Computed values

compound & symmetry & theory & remark & result \\
\hline
AuCr2Te4 & Fd-3m & r²SCAN+rVV10 & - & shear modulus 17.2 GPa; Young's modulus 47.4 GPa; Poisson ratio 0.38; density 7.34 g/cm³; hydrostatic bulk modulus 66.4 GPa; universal anisotropy index 0.02 \\
Sr$_6$AsP$_2$Cl$_3$ & C2/m, No. 12 & r²SCAN + SOC & - & r2SCAN gap with the coupling 1.64 eV \\
MgCo2SbO6 & R3 & r²SCAN+U shifted to the HSE06 gap & - & onset of direct absorption at 1 per μm 4.02 eV; calculated onset above band gap 0.09 eV; onset of direct absorption at 10 per μm 4.12 eV; direct absorption at 589 nm 0.00 per μm; efficiency of an ideal solar cell 0.5 μm thick by direct absorption 0.0 % \\
Rb$_2$KNpS$_4$ & P2/m, No. 10 & r²SCAN+rVV10 & - & mean electron effective mass 6.10 m_e \\
Rb2Pm2US6 & C2/m & r²SCAN+rVV10 & 4f levels left out & calculated least direct gap 0.94 eV \\
Ba3LaRuIrO9 & P63mc & r2SCAN meta-GGA & - & nearest neighbours (Ru–O) 1.91 Å; nearest neighbours (Ir–O) 1.95 Å; nearest neighbours (La–O) 2.30 Å; nearest neighbours (Ba–O) 2.80 Å \\
MnV$_2$S$_4$ & C2/m, No. 12 & r2SCAN meta-GGA & - & electrons per atom (filled shells, Mn 3d) 5.3; band centre from the valence band top (filled shells, Mn 3d) -3.18 eV; electrons per atom (filled shells, V 3d) 3.7; band centre from the valence band top (filled shells, V 3d) -2.29 eV; electrons per atom (filled shells, S 3p) 4.8; band centre from the valence band top (filled shells, S 3p) -3.80 eV \\
CsClO$_2$ & Cmcm, No. 63 & r2SCAN meta-GGA & - & volume 23.1 Å³/atom \\
NpBi & Fm$\bar{3}$m, No. 225 & r²SCAN+rVV10 & - & magnetisation 0.69 T; spin polarisation at Fermi level 68 % \\
Sr$_2$RhPt$_3$ & R$\bar{3}$m, No. 166 & r2SCAN meta-GGA & - & shear modulus 60.4 GPa; Young's modulus 157 GPa; Poisson ratio 0.30; density 12.2 g/cm³; hydrostatic bulk modulus 130 GPa; universal anisotropy index 0.15 \\
TiP$_2$ & P4/nmm, No. 129 & r2SCAN meta-GGA & - & nearest neighbours (P–P) 2.39 Å; nearest neighbours (Ti–P) 2.57 Å \\
Tm2Pd2In & P4/mbm & r2SCAN meta-GGA & - & states at the Fermi level 0.46 per eV per atom \\